| compound | symmetry | system | functional | remark | result |
|---|---|---|---|---|---|
| Ni2Mo3O8 | P63mc | +1% uniaxial strain along [0001] | DFT (PBEsol) | doubtful: a label or description may not fit the structure that was computed | net moment 0.3 μB per atom |
| Rh$_{7}$Ag | #225 | - | DFT-LDA | - | bulk modulus 291 GPa |
| LaCuF$_{6}$ | #148 | - | SevenNet-l3i5 (machine-learned potential) | doubtful: it relaxed to a cell whose proportions differ from the given one's by over 8% | energy of formation -2.8 eV per atom |
| molybdenum tetrabromide | #12 | +1.6% uniaxial deformation along [001], cell otherwise fixed | PBEsol+DMFT | - | largest lasting moment of a d shell in the paramagnet 0.807 μB; largest instantaneous moment of a d shell 1.882 μB; mass enhancement of the quasiparticles 1.644 |
| Zr$_{3}$Ni$_{3}$Al$_{2}$Ga | #38 | - | DFT (PBEsol) | - | volume 15 Å³ per atom |
| RbSc$_{2}$TlSe$_{4}$ | #187 | - | rSCAN | - | calculated smallest direct gap 2.007 eV |
| Ni$_{2}$CuSe$_{6}$ | #12 | - | HSE12 | - | calculated band gap 0.0 eV |
| MnIrCoSn | #216 | - | DFT (PBEsol) | - | energy of formation -0.1 eV per atom |
| Pt$_{2}$Ni$_{2}$AgRu$_{3}$ | #107 | - | r2SCAN meta-GGA | - | calculated band gap 0.0 eV |
| Ni$_{2}$InSn$_{2}$ | #156 | - | rSCAN | doubtful: it includes the strain energy of another functional's geometry | energy of formation -0.1 eV per atom |
| Ir$_{3}$Co$_{4}$ | #160 | - | PET-OMat-S (machine-learned potential) | - | volume 13 Å³ per atom |
| In$_{6}$AlSb$_{7}$ | #160 | +1% axial strain in the [0001] direction | r2SCAN meta-GGA | - | lattice constant a 4.590 Å; lattice constant c 79.58 Å; density 5.380 g/cm³; mean distance to the nearest neighbour 2.804 Å; shortest distance from In to its first shell of neighbours 2.828 Å; longest distance from In to its first shell of neighbours 2.862 Å |
| iridium tetrafluoride | #43 | - | DFT (PBEsol) | - | volume 13 Å³ per atom |
| WFeIr$_{2}$ | #123 | in the NbFeIr$_{2}$ lattice | DFT-LDA | - | calculated band gap 0.0 eV |
| BaSr$_{2}$AlO$_{4}$F | #140 | (110)-plane biaxial strain: -1.6% | r2SCAN meta-GGA | - | calculated smallest direct gap 5.182 eV |
| SrCaSe4 | C2/m | - | r2SCAN meta-GGA | - | elastic Debye temperature 195.5 K |